We ran r²SCAN+rVV10 on Ca4Bi2Se in No. 122 and found that its magnetic moment is 0.00 μB/atom.

We ran r²SCAN on LiAlO2 in No. 227 and found that its magnetic moment is 0.00 μB/atom.

When CaPdPtSi2 in No. 107 is calculated with r²SCAN, the magnetic moment is 0.00 μB/atom.

When spinel CdIn2O4 is calculated with r²SCAN, the magnetic moment is 0.00 μB/atom.